DFT results

With an optimally tuned hybrid (PBE-based, with a spin-orbit correction), we obtain for enargite-type copper(I) tetrathiophosphate an offset of the lowest direct gap above the band gap, calculated with the optimally tuned hybrid of 0.08 eV.